When IrCuRbBr6 in #5 is calculated with r2SCAN+rVV10 shifted to the HSE06 gap, the long-wavelength index of refraction is 2.14, the high-frequency dielectric constant ε∞ is 4.60, the index of refraction at 589 nm is 2.04, the birefringence in the long-wavelength limit is 0.309, the optical birefringence at 589 nm is 0.240 and the direct-transition absorption onset at α = 1 × 10⁴ cm⁻¹ is 1.45 eV.
When Mo3Nb4Ti in #47 is calculated with r2SCAN, the single-crystal elastic constant C11 is 325 GPa, the single-crystal elastic constant C12 is 136 GPa, the single-crystal elastic constant C13 is 143 GPa, the single-crystal elastic constant C22 is 276 GPa, the single-crystal elastic constant C23 is 182 GPa and the single-crystal elastic constant C33 is 274 GPa.
We ran r2SCAN+U on VGdO3 in #7 and found that its single-crystal elastic constant C44 is 57.3 GPa, its single-crystal elastic constant C55 is 47.2 GPa, its single-crystal elastic constant C66 is 49.5 GPa, its single-crystal elastic constant C15 is -4.3 GPa, its single-crystal elastic constant C25 is -3.4 GPa and its single-crystal elastic constant C35 is -1.8 GPa.
We ran r2SCAN on Pd4MgSb2 in #123 and found that its C_abs/V of a small sphere in water (400–700 nm) is 28 μm²/μm³ and its C_abs/V of a small sphere in water (700–1350 nm) is 5.1 μm²/μm³.